According to HSE06, Zr4TeS3 (Pmm2) has a DOS near EF (about ±0.4 eV) of 0.346 states/eV per atom, a polycrystalline shear modulus in the Voigt-Reuss-Hill approximation of 81.01 GPa, a VRH-averaged elastic modulus E of 201.0 GPa, a max. Γ phonon freq. (computed cell) of 351.3 1/cm, a Hill-averaged Poisson ratio of 0.241 and an isotropic aggregate VP of 6.074 km/s.

According to PBEsol, Sc2ZrCo3 (P4/mmm, tetragonal) has a DOS near EF (about ±0.4 eV) of 0.638 states/eV per atom, a spin polarization near the Fermi level of 13.66 % and a maximum atom-resolved spin moment of 0.596 Bohr magnetons.

At the r²SCAN level, Nb6Mn4AgPd (I4/mmm, tetragonal) shows a DOS near EF (about ±0.4 eV) of 0.636 states/eV per atom, a max. Γ phonon freq. (computed cell) of 301.9 1/cm and a mixing energy relative to Nb3Mn2Pd and Nb3Mn2Ag in the P4/mmm structure of 3.634 meV per atom.

At the r²SCAN+SOC level, MgAgF4 (I4/mcm, tetragonal) shows a DOS near EF (about ±0.4 eV) of 0.412 states/eV per atom.

According to MS-PBEl, SrLaFe2O6 (Fm-3m, cubic) has a DOS near EF (about ±0.4 eV) of 0.317 states/eV per atom, a spin polarization near the Fermi level of -40.13 % and a maximum atom-resolved spin moment of 3.169 Bohr magnetons.

At the PBEsol+SOC level, MgScCo2Ni2 (Imm2) shows a DOS near EF (about ±0.4 eV) of 1.081 states/eV per atom, a maximum atom-resolved spin moment of 1.103 Bohr magnetons and a maximum on-site orbital magnetic moment (absolute value) of 0.073 Bohr magnetons.

At the r²SCAN level, BaCaIn2AsP (C2/m, monoclinic) (cell parameters taken from BaCaAg2AsP) shows a DOS near EF (about ±0.4 eV) of 0.231 states/eV per atom.

At the MS-B86bl level, PtAu4 (I4/m, tetragonal) (remark: doubtful) shows a DOS near EF (about ±0.4 eV) of 0.381 states/eV per atom.

At the HSE06 level, BaLaZn4 (P6/mmm, hexagonal) shows a DOS near EF (about ±0.4 eV) of 0.675 states/eV per atom.

According to sX-LDA, Sr6Ag3AlSn2 (C2, monoclinic) (under uniaxial strain of +2% in the [001] direction) has a DOS near EF (about ±0.4 eV) of 0.690 states/eV per atom.

At the PBEsol level, Zr3CuAu2Ga3Sn3 (P-1) (-2% biaxial strain in the (010) plane) shows a DOS near EF (about ±0.4 eV) of 0.413 states/eV per atom, a strain energy of 8.347 meV per atom and an average in-plane normal stress (+ tensile, − compressive) of -3.701 GPa.

At the N12-SX level, Mn (Fm-3m, cubic) shows a DOS near EF (about ±0.4 eV) of 0.595 states/eV per atom.

According to PBEsol, MoFe2Si (I4/mmm) has a DOS near EF (about ±0.4 eV) of 0.860 states/eV per atom, a spin polarization near the Fermi level of 66.31 %, a max. Γ phonon freq. (computed cell) of 328.9 1/cm and a maximum atom-resolved spin moment of 0.920 Bohr magnetons.

At the PBEsol level, W2V2Ge3Si5 (P4mm, tetragonal) shows a DOS near EF (about ±0.4 eV) of 0.326 states/eV per atom, a polycrystalline shear modulus in the Voigt-Reuss-Hill approximation of 152.6 GPa, a VRH-averaged elastic modulus E of 362.0 GPa, an elastic stiffness constant C11 of 421.4 GPa, an elastic stiffness constant C12 of 43.91 GPa and an elastic stiffness constant C13 of 95.08 GPa.

At the HSE12 level, ZrSe (P4/nmm) shows a DOS near EF (about ±0.4 eV) of 0.458 states/eV per atom.

At the rev-vdW-DF2 level, Cd3Pt2Au (P4/mmm, tetragonal) shows a DOS near EF (about ±0.4 eV) of 0.282 states/eV per atom.

At the r²SCAN level, NbNiRhAl3 (I4/mmm, tetragonal) shows a DOS near EF (about ±0.4 eV) of 0.494 states/eV per atom, a max. Γ phonon freq. (computed cell) of 364.9 1/cm and a mixing energy relative to NbNi2Al3 and NbRh2Al3 in the P4/mmm structure of 32.93 meV per atom.

According to HSE06, ZrTi3Pb2O4 (Amm2) has a DOS near EF (about ±0.4 eV) of 0.155 states/eV per atom, a spin polarization near the Fermi level of 15.34 %, a maximum atom-resolved spin moment of 0.808 Bohr magnetons and a mixing energy relative to Zr2PbO2 and Ti2PbO2 in the I4/mmm structure of -17.50 meV per atom.

According to r²SCAN, Mo2Sn3Pb (Fmm2, orthorhombic) has a DOS near EF (about ±0.4 eV) of 0.465 states/eV per atom, a max. Γ phonon freq. (computed cell) of 212.3 1/cm and a mixing energy relative to MoSn2 and MoPb2 in the I4/mcm structure of 10.81 meV per atom.

At the PBEsol level, Mg4Rh4PbSi3 (I4mm) shows a DOS near EF (about ±0.4 eV) of 0.425 states/eV per atom.

According to LAK, Ir5Ni (P4/mmm, tetragonal) has a DOS near EF (about ±0.4 eV) of 0.947 states/eV per atom.

At the r²SCAN level, C3GeSi10 (R3m, rhombohedral) shows a DOS near EF (about ±0.4 eV) of 0.119 states/eV per atom.

At the PBEsol level, CaNi3Al2 (P6/mmm) shows a DOS near EF (about ±0.4 eV) of 0.465 states/eV per atom.

According to LAK, TaTiW8 (P-1) has a DOS near EF (about ±0.4 eV) of 0.487 states/eV per atom.